We ran GW (G0W0 from r2SCAN) on CaO₄Cl₂ (Ccce) and found that its computed energy gap is 5.94 eV.